DFT results

rhombohedral LiMg8Au6 (#148), (0001) surface plane by r²SCAN -> electron work function 3.42 eV